Q: What does PBEsol give for Al3V (amorphous) (rapid quench from the liquid, moments initialised ferromagnetically) (remark: a learned potential made the glass)?
A: The typical nearest-neighbour V–V separation is 2.52 Å, the typical V-to-nearest-Al distance is 2.55 Å and the typical nearest-neighbour Al–Al separation is 2.62 Å.